First-principles data

MnNi2Al3 (P4/mmm, tetragonal) by r2SCAN+SOC → magnetic moment per atom 0.43 Bohr magnetons per atom
BaMn2PAs (I4mm, tetragonal) by r2SCAN → magnetic moment per atom 0.94 Bohr magnetons per atom
PdNi2Al (P4/mmm, tetragonal) by r2SCAN+SOC → magnetic moment per atom 0.21 Bohr magnetons per atom
Hf2Mn3Fe (R-3m, rhombohedral), +2% strain along [0001], no Poisson relaxation by PBEsol → magnetic moment per atom 0.54 Bohr magnetons per atom
Fe3Al (Fm-3m) by PBEsol → magnetic moment per atom 1.44 Bohr magnetons per atom; vs measured: saturation moment per atom = 1.3 μB
Fe6SnGe (P4/mmm, tetragonal), lattice parameters set to Fe6GaGe values by r2SCAN → magnetic moment per atom 1.88 Bohr magnetons per atom
Cs2MoCl5 (P4/mmm, tetragonal) by PBEsol (remark: not the ground state) → magnetic moment per atom 0.38 Bohr magnetons per atom
orthorhombic CuGeO3 (Pmma), -0.5% uniaxial strain along [010] by HSE06+D3(BJ) (remark: not the ground state) → magnetic moment per atom 0.20 Bohr magnetons per atom
ReRhCoSi (F-43m, cubic), lattice parameters set to MnRhCoSi values by OFR2 → magnetic moment per atom 0.37 Bohr magnetons per atom
IrNi2MgB (P4/mmm, tetragonal), lattice parameters set to IrNi2InB values by vdW-DF-C09 → magnetic moment per atom 0.00 Bohr magnetons per atom
CrMn2Ni (P4/mmm, tetragonal), under uniaxial strain of +1.5% in the [100] direction by LAK → magnetic moment per atom 2.37 Bohr magnetons per atom
EuOH (R-3m, rhombohedral), under biaxial strain of -3% in the (0001) plane by HSE06 → magnetic moment per atom 2.00 Bohr magnetons per atom
Mn2Pd3Cu (P4/mmm, tetragonal) by PBEsol+SOC → magnetic moment per atom 0.00 Bohr magnetons per atom
Ba2LaRuO6 (P-1, triclinic), under biaxial strain of -0.5% in the (100) plane by HSE06 (remark: not the ground state) → magnetic moment per atom 0.30 Bohr magnetons per atom
Mg2Mn2SiGe (Imma, orthorhombic) by HSE06 (remark: not the ground state) → magnetic moment per atom 1.37 Bohr magnetons per atom
Mn2RhB2 (Cmmm), +4.5% shear strain between [010] and [001] by vdW-DF-cx → magnetic moment per atom 1.10 Bohr magnetons per atom